DFT results

At the r2SCAN+rVV10 with HSE06 band edges level, a film of Al(100) on BaWO₄(001) (remark: this method failed a lab check: a barrier's change between two metals on one substrate) shows an n-type Schottky barrier of 0.794 eV and a p-type Schottky barrier of 5.42 eV.
At the r2SCAN+rVV10 with HSE06 band edges level, a film of ZrC(100) on CsPbF₃(100) (remark: this method failed a lab check: a barrier's change between two metals on one substrate) shows an n-type Schottky barrier of 1.43 eV and a p-type Schottky barrier of 1.33 eV.
According to r2SCAN+rVV10 with HSE06 band edges, Ir(111) on rutile-type TiO₂(101) has an n-type Schottky barrier of 0.955 eV.
According to r2SCAN+rVV10 with HSE06 band edges, P213 RhSi(110) on R-3c AlF3(10-14) (remark: this method failed a lab check: a barrier's change between two metals on one substrate) has an n-type Schottky barrier of 3.53 eV and a p-type Schottky barrier of 7.22 eV.